Within HSE06-D3(BJ)//r2SCAN+rVV10, the etch step (*O)3SiF + HF(g) → (*O)2SiF2 + *OH (HF breaking the Si-O back bond) on amorphous SiO2 with 4.1 OH per nm² (at a site where one Si atom starts bonded to F at 1.59, O at 1.60, O at 1.63, O at 1.63 Å, 1.45 nm² cell) (remark: not checked against measurements; one patch of a glass that a learned potential made; one site of one small amorphous model; the reference surface relaxed to a lower form; the surface is metastable, as it has a lower form) is found to have an adsorption energy of the unreacted molecule (negative = exothermic) of -0.56 eV, a ΔE from the separated reactants to the product of -1.01 eV and a reaction energy from the separated reactants to the product, at the best site found of -1.54 eV.
The reaction SbH3(g) → SbH2* + H* (dissociative adsorption) at the two atoms of one dimer (bare Si and bare Si) on 2×1 reconstruction of the clean Si(001) surface (2.36 nm² cell) was studied in rev-vdW-DF2//r2SCAN+rVV10 (remark: not checked against measurements), where its precursor-state adsorption energy before reaction (negative = bound) equals -0.81 eV and its ΔE$_{rxn}$ from the separated reactants to the product equals -2.43 eV.
Within r2SCAN+rVV10, the etch step (*Ge)2(*SiF)GeF + HF(g) → (*Ge)2GeF2 + *SiHF (HF breaking the Ge-Si dimer bond) on Si$_{0.5}$Ge$_{0.5}$(100)(2×1) with one F per dimer atom (1.22 nm² cell) (remark: not checked against measurements; one random arrangement of the alloy) is found to have an adsorption energy of the unreacted molecule (negative = exothermic) of -0.47 eV and a ΔE from the separated reactants to the product of -0.91 eV.
The etch step COF2(g) → COF (on 1 Ga and 1 N) + F (on 1 Ga) (COF2 breaking its C-F bond) on uncovered GaN (10$\bar{1}$0) crystal face (0.99 nm² cell) was studied in HSE06-D3(BJ)//r2SCAN+rVV10 (remark: not checked against measurements; the path starts from an adduct), where its adsorption energy of the pre-reaction complex (negative if exothermic) equals -2.14 eV.
The reaction O-H* + SiMe3(NMe2) → O-SiMe3* + HNMe2 (first ligand exchange) on hydroxylated wurtzite ZnO(10-10), with 3.0 terminal OH, 3.0 bridging OH and 3.0 H2O per nm² (1.34 nm² cell) was studied in r2SCAN+rVV10 (remark: not checked against measurements), where its precursor-state adsorption energy before reaction (negative = bound) equals -0.77 eV, its reaction energy from separated reactants to separated products equals -0.52 eV, its reaction energy from separated reactants to separated products, best site found equals -0.90 eV, its reaction energy excluding product desorption (separated reactants to adsorbed products) equals -0.92 eV and its desorption energy of the gas-phase product equals 0.40 eV.
The reaction O-H* + SnI4 → O-SnI3* + HI (first ligand exchange) on hydroxylated β-Ga$_{2}$O$_{3}$(010) surface (5.8 terminal OH nm⁻², 5.8 bridging OH nm⁻²) (1.37 nm² cell) was studied in RPBE//r2SCAN+rVV10 (remark: not checked against measurements), where its precursor-state adsorption energy before reaction (negative = bound) equals 0.54 eV, its reaction energy from separated reactants to separated products equals 1.07 eV, its reaction energy from separated reactants to separated products, best site found equals 1.15 eV, its reaction energy excluding product desorption (separated reactants to adsorbed products) equals 1.28 eV and its desorption energy of the gas-phase product equals -0.21 eV.
Within r2SCAN+rVV10, the reaction Pt(MeCp)Me3 → C9H15Pt* + H* (dissociative adsorption) on Ir(111), with a quarter layer of O in fcc hollows (2×2) (1.02 nm² cell) (remark: not checked against measurements) is found to have a precursor-state adsorption energy before reaction (negative = bound) of -1.45 eV, a ΔE$_{rxn}$ from the separated reactants to the product of -0.86 eV and a reaction energy at the most stable site found, from separated reactants to product of -1.42 eV.
Within RPBE//r2SCAN+rVV10, the ligand transfer O* + CCl4 → O-CCl3* + Cl*, which hands Cl to a top Hf atom (originally bonded to 5 O) on adsorbate-free amorphous HfO$_{2}$ (1.19 nm² cell) (remark: not checked against measurements; one patch of a glass that a learned potential made) is found to have an adsorption energy of the unreacted molecule (negative = exothermic) of 0.36 eV and a ΔE from the separated reactants to the product of -0.39 eV.